Simulation summary

When the 193Ir Mössbauer spectrum of IrP₄ (space group P2₁/c) is calculated with DFT (r2SCAN), the iridium quadrupole splitting Δ is 2.24 mm/s, the EFG tensor eigenvalue V_zz for Ir is 13.7 ×10²¹ V/m² and the EFG asymmetry parameter η at the Ir site is 0.60.
We ran r²SCAN+rVV10 on the 197Au Mössbauer spectrum of AuAg₂GeSe₄ (space group I-4) and found that its gold quadrupole splitting Δ is -0.39 mm/s, its EFG tensor eigenvalue V_zz for Au is -3.68 ×10²¹ V/m² and its EFG asymmetry parameter η at the Au site is 0.00.